Simulation summary

r2SCAN run on monoclinic Sb2Se3 [P21/m], (010) facet, 6.0 Å slab finished: E_vac − E_CBM = 4.78 eV [experiment: Sb2Se3 (Pnma): electron affinity 4.15 eV]
HISS run on Sn3As2S6 [P-3], (10-11) surface, 8.8 Å film finished: E_vac − E_CBM = 3.34 eV
PBEsol run on tetragonal Na2LiPSe4 [I-4], (100) facet, 10.7 Å slab finished: E_vac − E_CBM = 3.93 eV
TASK run on K2Pd3Te4 [Fmmm], (001) surface, 13.5 Å film finished: E_vac − E_CBM = 2.50 eV